Calculated properties

Q: What does r2SCAN give for CaCo2B6 (Immm)?
A: The incompressibility is 221 GPa.

Q: What does r²SCAN+rVV10 give for BiAsTe₃ (R3m)?
A: The formation energy per atom is -0.11 eV/atom.

Task: estimate the PBEsol result for Ni₁₂ScB₆ (Cmc2₁).
Answer: incompressibility 210 GPa

Task: estimate the r2SCAN result for NbCu₂KSe₄ (Ama2).
Answer: formation energy per atom -0.87 eV/atom

Task: estimate the r2SCAN result for VSc₁₅C₈ (P3m1).
Answer: density ρ 3.25 g/cc, signed distance to the hull of all other phases (positive above) 49 meV/atom, cohesive energy Ec 5.78 eV/atom and density of states at the Fermi level 0.45 per eV per atom

Task: estimate the HSE06 result for Au2Bi3 (P63/mmc).
Answer: computed band gap 0.00 eV

Q: What does r²SCAN+rVV10 give for the (211) face of GaNbCo₂ (P4/mmm)?
A: The E_surf is 2.57 J m⁻².

Task: estimate the LDA result for ZrBaN₂ (P4/nmm).
Answer: density ρ 6.13 g/cc and signed distance to the hull of all other phases (positive above) -93 meV/atom